We ran r²SCAN ΔSCF on r²SCAN+rVV10 geometries on an N atom (in F2HN, which has no bond to the surface; bonded to H and 2 F; donating an H bond to F) of reacted NF3 (split into F2HN (with H from the slab, with no bond to the surface) and F (on Si)) on Si(110), with one H on each top Si atom (coverage 0.80 per nm²) (remark: not checked against measurements; other products may be lower; less sure, as electrons probably drifted into a level that the hole pulls down; a charge-transfer final state, so the main line may lie higher) and found that its XPS chemical shift of N 1s vs. N bonded to 3 F in NF₃(g) is -6.07 eV and its screening contribution to the N 1s binding energy shift with respect to N bound to 3 F atoms in gaseous NF₃ is -2.60 eV.